[HSE06+D3] chalcopyrite ZnSiP2 (I-42d): calculated lowest direct bandgap = 1.92 eV, ρ = 3.50 g/cm^3, ΔE vs. competing phases = -146 meV/atom; vs expt.: smallest direct gap = 3.03 eV (80 K, thermoreflection), density = 3.35 g/cm³ (298 K, pycnometry)
[DFT-PBE] ScSeS (Immm), (011) surface: workfunction = 5.26 eV
[DFT-r2SCAN] Ag11Sb (Cmcm), (100) surface: surface formation energy = 0.72 J/m^2
[G0W0@r2SCAN] RbAlO2 (No. 122): lowest direct QP gap from one-shot GW starting from r2SCAN = 7.08 eV, lowest direct bandgap relative to the fundamental bandgap (one-shot GW from r2SCAN) = 0.00 eV
[DFT-r2SCAN] Sn2O3 (No. 84): average volume per atom = 15.2 Å3/atom
[DFT-r2SCAN] antiperovskite La3InC: ρ = 6.23 g/cm^3, ΔE vs. competing phases = 5 meV/atom, cohesive energy (E_coh) = 4.82 eV/atom, electronic DOS g(E_F) = 0.55 per eV per atom
[VASP (PBEsol with hybrid band edges)] GeO2 grown in a hydrogen ambient (10^0 bar, 1300 °C, anion share 1) with Ga at a doping level of 10^15 cm⁻³ and given a post-growth anneal at 1300 °C (remark: hydrogen from H2 or its compound with the anion, whichever gives it the lower chemical potential): acceptor ionization energy = 0.178 eV
[DFT-r2SCAN] Eu2TeF2 (I4/mmm) (remark: the magnetic order is undecided): total magnetic moment per atom = 2.80 Bohr magnetons per atom